formula & space group & theory & result \\
\hline
PdSbS & Pca2$_1$, #29 & r²SCAN & Pd 4d PDOS at E$_F$ (states/eV/Pd atom) 0.53; Sb 5s PDOS at E$_F$ (states/eV/Sb atom) 0.14; Sb 5p PDOS at E$_F$ (states/eV/Sb atom) 0.33; S 3p PDOS at E$_F$ (states/eV/S atom) 0.46 \\
Ba2Zn2F9 & Pnma & r²SCAN & density of states at the Fermi energy 0.28 per eV per atom \\
CoUO$_4$ & Imma, #74 & r²SCAN+U & ⟨V$_{Bader}$⟩(Co) 9.5 Å³; ⟨V$_{Bader}$⟩(U) 14.1 Å³; ⟨V$_{Bader}$⟩(O) 12.6 Å³ \\
YbRu2Al10 & Cmcm & r²SCAN & interband ε$_2$ averaged over 800–2500 nm 32 \\
CaNiGa$_4$ & Cmcm, #63 & r²SCAN & L* (CIELAB colour) 85; redness (a*) 0.00; colour coordinate b* 4; C* 4 \\
Mg$_3$Ag$_3$In$_2$ & Pmmn, #59 & r²SCAN & ratio of absorption cross-section to particle volume for a small sphere suspended in water at wavelengths of 400 to 700 nm 7.5 μm²/μm³; ratio of absorption cross-section to particle volume for a small sphere suspended in water at wavelengths of 700 to 1350 nm 3.0 μm²/μm³ \\
Ta$_3$W & P4/mmm, #123 & r²SCAN & ratio of absorption cross-section to particle volume for a small sphere suspended in water at wavelengths of 400 to 700 nm 15 μm²/μm³; ratio of absorption cross-section to particle volume for a small sphere suspended in water at wavelengths of 700 to 1350 nm 5.8 μm²/μm³ \\
TiV2Mo5 & I4/mmm & r²SCAN & imaginary part of the interband dielectric function at 3 eV 21; imaginary part of the interband dielectric function at 5 eV 15 \\